When MoSi2-type Ti2Zn (I4/mmm) is calculated with DFT-PBEsol, the near-Fermi-level density of states (DOS, window half-width ≈ 0.4 eV) is 0.905 states/eV per atom.

We ran DFT (r2SCAN) on a neutral vacant Si site (site 5 of 5) in orthorhombic C1 Si7 (Amm2) (32-atom host supercell) and found that its near-Fermi-level density of states (DOS, window half-width ≈ 0.4 eV) is 0.161 states/eV per atom.

We ran DFT (LDA) on monoclinic Hf2 Ni1 Pt5 Si8 (Pm) and found that its near-Fermi-level density of states (DOS, window half-width ≈ 0.4 eV) is 0.488 states/eV per atom.

When a neutral Sn-on-S antisite (next to 3 Ta) in trigonal S4 Sn1 Ta1 (P-3m1) (24-atom host supercell) is calculated with r2SCAN+D3(BJ), the near-Fermi-level density of states (DOS, window half-width ≈ 0.4 eV) is 0.300 states/eV per atom.

When Bi incorporated on the Hf sublattice in orthorhombic C1 Hf1 N3 Zr3 (Amm2) (1 out of 4) is calculated with DFT (r2SCAN), the near-Fermi-level density of states (DOS, window half-width ≈ 0.4 eV) is 0.266 states/eV per atom.

When W incorporated on the Mo sublattice in hexagonal Mo1 N2 Ti1 (P63/mmc) (1 out of 8) is calculated with r2SCAN+SOC, the near-Fermi-level density of states (DOS, window half-width ≈ 0.4 eV) is 0.517 states/eV per atom.

We ran DFT-PBE on Co incorporated on the Ni sublattice in rhombohedral nickel monoaluminide (NiAl) (R-3m) (1 out of 16) and found that its near-Fermi-level density of states (DOS, window half-width ≈ 0.4 eV) is 0.553 states/eV per atom.

When Ge incorporated on the Al sublattice (next to 2 Ag, 6 Al and 4 Cu) in monoclinic Ag1 Al2 Cu1 (P2/m) (with 6.25% germanium and +2.4% equibiaxial strain parallel to (001) in the ordered crystal's frame) is calculated with DFT-PBEsol, the near-Fermi-level density of states (DOS, window half-width ≈ 0.4 eV) is 0.336 states/eV per atom.